Simulation summary

HSE predicts that Pu4MoO10 [R-3m] has a calculated Eg^dir of 1.67 eV.
r²SCAN gives RaBiO(BO₃) [Pnma, no. 62] a Bi 6s electron count per atom (filled states) of 1.7, a band center ε_6s − E_VBM of occupied Bi states of -8.01 eV, a Bi 6p electron count per atom (filled states) of 1.5, a band center ε_6p − E_VBM of occupied Bi states of -2.47 eV, a B 2p electron count per atom (filled states) of 1.0 and a band center ε_2p − E_VBM of occupied B states of -4.06 eV.
r²SCAN predicts that ordered Mg₃In₀.₇₅Al₀.₂₅ [P4/mmm, no. 123] has an imaginary part of the interband dielectric function at 0.5 eV of 63, an imaginary part of the interband dielectric function at 0.75 eV of 24, an imaginary part of the interband dielectric function at 1 eV of 58, an imaginary part of the interband dielectric function at 1.25 eV of 65, an imaginary part of the interband dielectric function at 1.5 eV of 29 and an imaginary part of the interband dielectric function at 2 eV of 15.
HSE predicts that InCrTe₂ [R3m, no. 160] has a calculated Eg of 0.0 eV.